Computed values

AgO₃Ra₂ [Immm] was studied in DFT-r2SCAN, where its absorption of a small sphere in water (400 to 700 nm) equals 6.4 μm²/μm³ and its absorption of a small sphere in water (700 to 1350 nm) equals 16 μm²/μm³.
CaNiAl9 [P63/mmc] was studied in DFT-r2SCAN, where its absorption of a small sphere in water (400 to 700 nm) equals 7.6 μm²/μm³ and its absorption of a small sphere in water (700 to 1350 nm) equals 2.9 μm²/μm³.
La3Co4Sn13 [Pm-3n] was studied in DFT-r2SCAN, where its absorption of a small sphere in water (400 to 700 nm) equals 10 μm²/μm³ and its absorption of a small sphere in water (700 to 1350 nm) equals 3.2 μm²/μm³.
C₂Hf₄PSi [P6̄m2] was studied in DFT-r2SCAN, where its absorption of a small sphere in water (400 to 700 nm) equals 15 μm²/μm³ and its absorption of a small sphere in water (700 to 1350 nm) equals 4.2 μm²/μm³.